Computed values

Crystal & Case & Method & Remark & Shortest bond from adsorbate C to surface Mo [Å] & Longest C-H bond length within the adsorbate [Å] & Longest C-C bond length within the adsorbate [Å] \\
\hline
CH2CHCH2 adsorbed on the Mo(110) surface precovered with 10.7 × 10^14 O atoms/cm² & simulation cell of 1.12 nm² in the surface plane & rev-vdW-DF2 & the layer rearranges into a higher form than its reference, and a lower one may exist; the layer has a lower arrangement that the search missed & 2.26 & 1.11 & 1.48 \\